Computed values

Within strained cells' levels (r2SCAN, without spin-orbit coupling), Ba2SiTe4 [P21/m] is found to have a hole deformation potential of 3.1 eV. In the lab, HgGa2S4 (I-4) shows a density of 5 g/cm³ (defect chalcopyrite). defect chalcopyrite mercury gallium sulfide was studied in r2SCAN, where its density ρ equals 4.86 g cm⁻³, its energy relative to the most stable decomposition products equals -27 meV per atom and its cohesive energy Ec equals 3.22 eV per atom.